Simulation summary

r2SCAN+rVV10 run on Y₆S₃Te₅Se (Cm, monoclinic) (remark: doubtful: it includes the strain energy of another functional's geometry) finished: Y₂SSe₂–Y₂STe₂ mixing energy (R3m endmembers as reference) = 13.69 meV per atom